A Lu_Hf-C_O pair in monoclinic HfO2 in P2_1/c (charge 0, spin 1/2, on the O site with 3 Hf at a mean 2.08 Å, about C1 symmetry, nucleus: O with 3 Hf at 2.05 to 2.09 Å, 2.76 Å from the atom with the most spin) was studied in DD-PBE0 on HSE06 geometries, where its isotropic part of the ¹⁷O hyperfine tensor equals -12.3 MHz, its anisotropic ¹⁷O hyperfine coupling constant b (A∥ = a + 2b) equals -4.58 MHz, its nuclear quadrupole coupling constant of ¹⁷O equals -0.89 MHz and its N↑ − N↓ in the atom's Voronoi cell equals 0.029 electrons.
Within transition-state theory with Eckart tunneling on PBE0-D3(BJ)//ωB97X-D3(BJ), the gas-phase reaction Ta(N(CH3)2)5 + H2O2 → Ta(N(CH3)2)4(OOH) + HN(CH3)2 (remark: the same calculation in ωB97M-V missed its lab check on rates; part of the path wasn't followed, so the barrier may be higher; overstated, as the saddle lies below the reactants) is found to have a log10 k_HPL at 100 °C (k in cm³/molecule/s) of -10.9, a log10 k_HPL at 200 °C (k in cm³/molecule/s) of -11.8, a log10 k_HPL at 300 °C (k in cm³/molecule/s) of -12.4 and a log10 k_HPL at 400 °C (k in cm³/molecule/s) of -12.8.
A Mn_i-Au_Si pair in diamond cubic Si in Fd-3m (charge -1, spin 5/2, about C3v symmetry, nucleus: Si with 3 Si at 2.33 to 2.39 Å, 1 Au at 2.43 Å and 1 Mn at 2.76 Å, 2.76 Å from the atom with the most spin, mean of 3 alike) was studied in r2SCAN on HSE06 geometries (remark: sensitive to the k-mesh; rough, as it's sensitive to the k-mesh; the isotropic part lacks core polarization), where its ²⁹Si isotropic hf coupling (A_xx + A_yy + A_zz)/3 equals -6.15 MHz and its axial spin-dipolar term b of the ²⁹Si A-tensor (A∥ = a_iso + 2b) equals -1.71 MHz.
Within rev-vdW-DF2, the reaction Si3H8* → SiH3SiH2* + SiH3* on Si-terminated Mo3Si(110) precovered with 8.9 Si per nm² (1.35 nm² cell) (remark: this method missed its lab check on clean surfaces' barriers) is found to have an activation energy (E_a) relative to the adsorbed reactant state of 0.77 eV, a reverse activation barrier from the separately adsorbed products of 1.95 eV and a TS energy vs. gas-phase reactant of 0.18 eV.
Li interstitial migration in NbC in Fm-3m was studied in r2SCAN, where its lithium Bader net charge in the minimum-energy state equals 0.76 e, its local magnetic moment on Li in the most stable configuration equals 0 μB, its relaxation volume in the lowest-energy state equals 8.2 Å3, its closest Li-C contact in the lowest-energy structure equals 1.92 angstrom and its closest Li-Nb contact in the lowest-energy structure equals 2.19 angstrom.
Within r2SCAN+rVV10, Sb_2/TiO2(110) (rutile, clean surface) (most favorable lying-down configuration) (remark: depends on the slab's thickness) is found to have a minimum Sb-Sb interatomic distance in the cluster of 2.61 angstrom, a shortest bond length to surface O of 2.07 angstrom, a net Bader charge of the cluster of 0.40 e, a μ_spin(cluster), Hirshfeld of 0.0 μB and an energy to detach the cluster from the support with its shape held frozen (positive if bound) of 1.24 eV.
Within HSE06 on r2SCAN geometries, a Zn atom (bonded to 6 O; 3.81 Å from the defect) at an O vacancy (charge 0; the missing O was bonded to 2 Ga and 2 Zn; nearest metals Ga at 1.2 Å, Ga at 1.6 Å, Zn at 2.4 Å, Zn at 2.4 Å and Zn at 3.4 Å) in non-crystalline Ga-Zn oxide of metal composition Ga:Zn = 1:1 (remark: such values missed their lab check; a learned potential made the glass) is found to have a C_Q (e²qQ/h) of ⁶⁷Zn of 15.5 MHz.
Within r2SCAN+rVV10, one H2 molecule in amorphous Hf2Si2O5N2 (at one cell's lowest site, centred 2.59 Å from the nearest atom of the undisturbed glass, closest contact H to Hf 2.58 Å) (remark: not checked against measurements; a learned potential made the glass) is found to have an E_sol (vs. free gas, < 0 if bound) of -0.29 eV and a solution-energy zero-point correction ΔE_ZPE of 0.10 eV.
Within HSE06, the point defect Cd_Ga in beta-Ga2O3 in C2/m (charge 0, spin 1/2, on the Ga site with 6 O at a mean 2.00 Å, about C1 symmetry, nucleus: O with 2 Ga at 1.88 to 2.02 Å and 1 Cd at 2.17 Å, with the most spin) is found to have a principal component of A(¹⁷O) with the smallest absolute value of 44.3 MHz, a ¹⁷O A-tensor eigenvalue of intermediate magnitude of 45.5 MHz, a ¹⁷O principal hyperfine coupling constant (largest in magnitude) of -203 MHz and a core correction A_1c to the ¹⁷O Fermi-contact hyperfine coupling of 71.1 MHz.
The band of the rock of CH3 bonded to Si (mixed with the antisymmetric Si-C stretch of CH3 bonded to Si; the 2nd highest in wavenumber of 3 such; 2 modes per cell) at the reacting site before the step O-SiMe3* + AlCl3 → O-AlCl2* + SiMe3Cl (earlier: SiMe3(NMe2) binds at O-H and loses NMe2 as HNMe2) on alpha-cristobalite SiO2 (101) surface carrying 4.9 × 10¹⁴ single silanols/cm² (cell covering 1.6 square nanometres) was studied in rev-vdW-DF2 (remark: not checked against measurements), where its IR intensity per cell from the dynamic dipole normal to the surface equals 0.5 km/mol.
Within rev-vdW-DF2, the reaction AlI* + H* → Al* + HI* on Al/Cu-terminated η2-CuAl(001) (axes b < c < a) (remark: this method missed its lab check; the path's real top is probably higher; probably too high; only an estimate, as no saddle converged) is found to have a transition-state energy relative to the separately adsorbed reactants of 1.64 eV.
wurtzite GaN with Mg on 8.33% of the cation sites and Hf on 8.33% of the cation sites ((0001) film at 0% biaxial strain, one quasi-random Ga40Mg4Hf4N48 cell, uniform polarization reversal through the layered hexagonal structure) was studied in LDA (remark: the same calculation in r2SCAN+rVV10 missed its lab check; real films switch at far lower fields), where its forward intrinsic coercive field (maximum-slope estimate from the switching path) equals 35.4 MV/cm and its intrinsic switching field from the maximum slope of the energy path, backward equals 35.4 MV/cm.
HfO2:(Mg,Ta) in the polar Pca2₁ phase, on 3.12% and 6.25% of cation sites respectively (stress-free, one Hf29Ta2MgO64 SQS, homogeneous ferroelectric reversal, oxygen shifting across the cation planes via the Pbcm phase) was studied in r2SCAN (remark: not checked against measurements), where its transition-state energy for polarization switching, relative to the initial polar state equals 176.3 meV per formula unit, its end-point energy difference of the switching path (final minus initial) at fixed dopant arrangement equals -1.4 meV per formula unit and its spontaneous polarization P_s (half the switched charge along c) equals 70.1 μC/cm².
the post-reaction complex for the gas-phase ligand metathesis WHBr4 + AlH3 → WH2Br3 + AlH2Br (doublet state) was studied in PW6B95-D3(BJ)//ωB97X-D3(BJ) (ωB97X-V for some structures) (remark: not checked against measurements; strong spin-orbit coupling is left out), where its relative enthalpy at 298 K (vs. separated reactants) equals -219.6 kJ mol⁻¹.
gaseous Si(NH2)4 (name: tetraaminosilane) was studied in G0W0@ωB97X-D3(BJ)//ωB97X-D3(BJ), where its electron binding energy of occupied level 7, numbered downward from the highest with degenerate levels taken together equals 16.7 eV and its electron binding energy of occupied level 8, numbered downward from the highest with degenerate levels taken together equals 17.7 eV.
The etch step (*NH)2(*O)Si(OH) + HF(g) + NH3(g) → (*NH)2SiF(OH) + *OH + NH3(g) (HF breaking the Si-O back bond, with NH3 as the proton's relay) on amorphous Si2N2O with 1.7 × 10¹⁴ NH2/cm², 3.4 × 10¹⁴ OH/cm² and 3.4 × 10¹⁴ NH/cm² (Si site, starting coordination 2 O (1.62, 1.66 Å) + 2 N (1.70, 1.73 Å), rupture of the 1.66 Å bond, lateral cell area 1.18 nm²) was studied in r2SCAN+rVV10 (remark: this method missed its lab check on barriers; a higher saddle may lie on the way; its edge-sharing tetrahedra may be unusually reactive; one patch of a glass that a learned potential made; one site of one small amorphous model; the surface is metastable, as it has a lower form), where its barrier height relative to the separated reactants equals -0.47 eV and its E(TS) − E(adsorbed products) equals 0.99 eV.